First-principles data

Compound, Space group, Functional, Result
Sr3LaCd4, P4/mmm, DFT-r2SCAN, average Sr Bader charge 1.26 e; average La Bader charge 1.18 e; average Cd Bader charge -1.24 e
C8H24AuIP2, No. 63, r2SCAN+rVV10, average Au Bader charge 0.21 e; average C Bader charge -0.58 e; average P Bader charge 1.98 e; average H Bader charge 0.05 e; average I Bader charge -0.73 e